First-principles data

r2SCAN gives strontium magnesium copper germanide (SrMgCuGe$_{2}$) (I$\bar{4}$m2, tetragonal) an electrons per atom (filled shells, Cu 3d) of 9.8, a band centre from the Fermi level (filled shells, Cu 3d) of -2.93 eV, an electrons per atom (filled shells, Ge 4s) of 1.6, a band centre from the Fermi level (filled shells, Ge 4s) of -8.64 eV, an electrons per atom (filled shells, Ge 4p) of 3.8 and a band centre from the Fermi level (filled shells, Ge 4p) of -2.52 eV.
r2SCAN+U gives silver copper nickel fluoride (AgCuNiF$_{6}$) (P$\bar{3}$1c, trigonal) a shear modulus of 19.8 GPa, a Young's modulus of 54.4 GPa, a Poisson ratio of 0.37, a density of 4.98 g/cm³, a hydrostatic bulk modulus of 64.4 GPa and a universal anisotropy index of 0.63.